Computed values

According to r2SCAN+U, the calcium magnesium cobalt fluoride CaMgCo$_2$F$_8$ (Cmmm) has a Bader partial charge averaged over Ca sites of 1.68 e, a Bader partial charge averaged over Mg sites of 1.80 e, a Bader partial charge averaged over Co sites of 1.56 e and a Bader partial charge averaged over F sites of -0.82 e.
At the r²SCAN level, Ta$_7$Nb$_2$ intermetallic (P-3m1) (remark: metallic, and in good metals electrons carry most of the heat) shows a B/G ratio of 3.18, a longitudinal wave velocity of 4.33 km s⁻¹, a transverse sound velocity of 2.04 km s⁻¹, a v$_m$ of 2.30 km s⁻¹, a Debye temperature θ$_D$ of 261 K and a minimum lattice thermal conductivity κ$_{min}$ of 0.68 W/(m·K).
At the r²SCAN level, Ca2GeN (Cmcm) shows an unsigned quadrupole coupling constant (QCC) of N of 0.474 MHz and a position of the highest-frequency peak in the nitrogen NQR spectrum of 0.419 MHz.
According to r²SCAN, K3LaNd2O6 (C2/m) has a closest Nd–O contact distance of 2.41 Å, a closest La–O contact distance of 2.45 Å and a closest K–O contact distance of 2.81 Å.
According to r²SCAN, Pd7InBi2Te2 (I4/mmm) has an unscreened Drude ħω_p of 4.61 eV, a smallest principal Drude plasma energy ħω_p of 2.57 eV, a lowest plasmon excitation energy of 12.96 eV, a −ε′/ε″ (633 nm) of 0.75, a solar absorptance α$_s$ (opaque) of 32 % and a daylight transmission at 10 nm thickness of 29 %.
At the r2SCAN+U+rVV10 level, CuSb2Xe4F20 (I-4) shows a closest Sb–F contact distance of 1.89 Å, a closest Cu–F contact distance of 1.92 Å and a closest Xe–F contact distance of 1.95 Å.
According to r2SCAN+U, LaFeGe2O7 (P21/c) has a B/G ratio of 2.49, a longitudinal wave velocity of 6.28 km s⁻¹, a transverse sound velocity of 3.21 km s⁻¹, a v$_m$ of 3.60 km s⁻¹, a Debye temperature θ$_D$ of 456 K and a minimum lattice thermal conductivity κ$_{min}$ of 1.3 W/(m·K).
At the r²SCAN level, the lanthanum manganese platinum germanide La$_2$MnPt$_4$Ge$_3$ (P-4m2) shows a main component V$_{zz}$ of the EFG tensor at La of 2.68 ×10²¹ V/m², an EFG asymmetry parameter η at the La site of 0.65, an unsigned quadrupole coupling constant (QCC) of La of 13.4 MHz, a position of the highest-frequency peak in the lanthanum NQR spectrum of 2.74 MHz, a main component V$_{zz}$ of the EFG tensor at Mn of 3.14 ×10²¹ V/m² and an EFG asymmetry parameter η at the Mn site of 0.00.
At the r²SCAN level, LaCo$_3$Cu$_2$ intermetallic (P6/mmm) shows a volume-normalised absorption cross-section of a small spherical particle in water over 400–700 nm of 13 μm²/μm³ and a volume-normalised absorption cross-section of a small spherical particle in water over 700–1350 nm of 4.3 μm²/μm³.
At the r²SCAN level, the tantalum iron arsenide TaFeAs (F-43m) shows a conduction-band density-of-states effective mass of 0.74 m0, a CB effective density of states at 300 K of 1.6e+19 cm^-3, a gap to the next-higher conduction band of 0.37 eV, a hole effective mass m$_h$* of 0.94 m0, a hole DOS mass m$_{dh}$ of 3.8 m0 and an effective density of states in the valence band at 300 K of 1.9e+20 cm^-3.
According to r2SCAN+rVV10, the cesium sodium chromium arsenide Cs$_2$NaCrAs$_2$ (Ibam) has a closest Cr–As contact distance of 2.52 Å, a closest Na–As contact distance of 2.97 Å and a closest Cs–As contact distance of 3.61 Å.
At the r2SCAN+rVV10 level, C$_{16}$H$_{15}$BrN$_2$S$_2$ (P-1) shows an energy offset between the first and second valence bands of 0.03 eV.